With G0W0 from r2SCAN (with r2SCAN's spin-orbit coupling added), we obtain for InSbS2 (No. 11) a calculated lowest direct energy gap at the G0W0 level including spin–orbit interaction of 0.83 eV and a lowest direct bandgap relative to the fundamental bandgap (one-shot GW with spin-orbit interaction) of 0.05 eV.

Calculations on FeMn5 (No. 12) with r2SCAN yield a mass density of 6.82 g/cm³, a decomposition energy ΔEd (compound minus competing phases) of 24 meV/atom, an energy of cohesion of 3.44 eV/atom and a N(EF) of 0.65 per eV per atom.

Calculations on CoW3P6O24 (No. 146) with r2SCAN+U yield a calculated Eg of 1.24 eV.

With r2SCAN, we obtain for Sc5GeTe4 (No. 87) a shear modulus of 38 GPa and an E-modulus of 95 GPa.

With r2SCAN, we obtain for a (100)-oriented surface of Pt3Fe2 (No. 43) (remark: on (100), S nearest to Fe, H to Pt) a r2SCAN H2S* dissociation barrier of 0.27 eV and a transition-state (TS) energy for H2S splitting at the r2SCAN level of -0.57 eV.

Calculations on Ga3AlO6 (P-1) with r2SCAN+rVV10 yield a shear modulus of 88 GPa and an E-modulus of 228 GPa.

Calculations on BaMg3Pt2 (C2/m) with r2SCAN yield a magnetization M of 0.00 μB per atom.

Calculations on Al4CdAs4Se (No. 160) with HSE06 yield a calculated Eg of 2.24 eV.

With r2SCAN, from the Fermi surface, we obtain for Ti6Ni16Ge7 (Fm-3m) a ⟨ωp⟩ of 1.99 eV.

Calculations on Ge4(CO3)Cl6·H2O (No. 11) with HSE06 yield a calculated minimum direct band gap of 4.42 eV.

With r2SCAN, we obtain for a (010)-oriented surface of SnZnCu2Se2S2 (No. 42) (remark: may be polar) a surface energy per unit area of 0.47 J m-2.

With r2SCAN+rVV10, we obtain for a (100)-oriented surface of PtICl (No. 2) a surface energy per unit area of 0.14 J m-2.

Calculations on AgMn31N32 (I4/mmm) with r2SCAN yield a mean atomic volume of 9.3 Å³/atom.

Calculations on a neutral vacant O site (Va_O) in sarcopside-type Ni3P2O8 with r2SCAN+U yield a vacancy-induced change in total magnetic moment of 0.00 μ_B.

With HSE06, we obtain for MoYN3 (No. 15) a mean atomic volume of 15.0 Å³/atom.

With r2SCAN, we obtain for TaTi7N8 (No. 225) a shear modulus of 198 GPa and an E-modulus of 488 GPa.

With HSE06, we obtain for TiZnN2 (No. 33) a mean atomic volume of 12.0 Å³/atom.

Calculations on GaRu2O6 (P321) with r2SCAN yield a mean atomic volume of 10.1 Å³/atom.

Calculations on TaAlCaO5 (No. 15) with r2SCAN yield an E_f of -3.32 eV/atom.

With r2SCAN, we obtain for beta-PrZnPO (R-3m) a mean atomic volume of 18.1 Å³/atom.

Calculations on ordered ZnSe0.8S0.2 (No. 82) with r2SCAN yield an electronic contribution to the dielectric constant from r2SCAN of 6.20.

With r2SCAN, we obtain for Fe3Ti5 (No. 123) a shear modulus of 83 GPa and an E-modulus of 212 GPa.

Calculations on ordered Hg0.2Zn0.8Te (No. 160) with HSE06+D3 yield a mean atomic volume of 28.7 Å³/atom.

With r2SCAN+rVV10, we obtain for a (201)-oriented surface of Sn2Cu2Nd (No. 12) a work function of 4.41 eV.

Calculations on GaCuMn (No. 74) with r2SCAN yield a magnetization M of 0.00 μB per atom.

With HSE06+D3, we obtain for Ga2InN3 (No. 36) an E_f of -0.43 eV/atom.

Calculations on BaMg3GeN4 (P-1) with derived from a search for surface states (r2SCAN) (remark: may differ on a face or cut of like energy) yield a surface band gap as a percentage of the bulk gap at the semi-local level of 57 %.

With the study of adsorption in HSE06+D4 (starting from r2SCAN+rVV10's structures), we obtain for a (10-1)-oriented surface of alpha-BiBr a ΔE_ads(CO) at the HSE06-D4 level of -0.17 eV.

Calculations on Ru15CuY16O48 (No. 2) with r2SCAN (remark: the magnetic order is undecided) yield a highest magnetic moment on any atom of 0.77 μ_B, a magnetization of 0.22 T, a Fermi-level spin polarization magnitude of 100 % and an energy of the lowest non-ferromagnetic order relative to the ferromagnetic state of 0.0 meV per magnetic atom.

With r2SCAN+U, we obtain for FeDy2N3 (No. 71) (remark: 4f moments left out) a magnetization M of 0.00 μB per atom.

Calculations on Cu4Pt5 (No. 139) with r2SCAN yield a mean atomic volume of 13.8 Å³/atom.

Calculations on a (40-1)-oriented surface of InPd8Sb2 (No. 12) with r2SCAN yield a work function of 4.65 eV.